Calculated properties

1. germanium in Fd3̄m, No. 227, ordered alloy formed by replacing 1 out of every 16 Ge atoms with Si, neutral Ge15Si cell of symmetry R3m, in tension along [111], other stresses relaxed: r2SCAN meta-GGA distance between the Ge-Ge neighbours that the load stretches most (at 12.5% tensile strain) 2.722 Å, distance between the Ge-Ge neighbours that the load stretches most (at 15% tensile strain) 2.792 Å, distance between the Ge-Ge neighbours that the load stretches most (at 17.5% tensile strain) 2.875 Å, distance between the Ge-Ge neighbours that the load stretches most (at 20% tensile strain) 2.960 Å